formula & space group & theory & result \\
\hline
orthorhombic Sr2MgZn3 & Imm2, #44 & r2SCAN & spectral width of the indefinite-permittivity range 0.00 eV; mean imaginary dielectric constant ε₂ due to interband transitions at wavelengths of 800 to 2500 nm 30 \\
tetragonal Sr3Ag2Fe2O5Se2 & I4/mmm, #139 & r2SCAN & m_h (∥ ab) 0.61 m_0 \\